ordered PbS<sub>0.5</sub>Se<sub>0.5</sub> (space group Amm2, orthorhombic) by DFT (LDA) => volume per atom 25 Å3/atom
ordered Sc<sub>0.75</sub>In<sub>0.25</sub>N (space group Pmmm, orthorhombic) by r2SCAN+rVV10 => volume per atom 12 Å3/atom
CsCdF₂I (space group No. 47), -1% biaxial strain in the (001) plane by PBE+D3(BJ) => electron effective mass m* 0.35 mₑ
CdPbSe<sub>2</sub> (space group R3m, rhombohedral), under 1 GPa pressure by DFT-PBEsol => volume change -2.499 %